DFT results

Compound  Space group  Case  Method  Remark  Total sulfur spin population [electrons]  Total silicon spin population [electrons]  Total tellurium spin population [electrons]
diamond cubic Si  Fd-3m  Te(Si)–S(Si) complex, charge +1, spin 1/2, about Cs symmetry  hybrid DFT (HSE06)  probably depends on the cell's size; sensitive to the k-mesh  0.03  0.96  0.01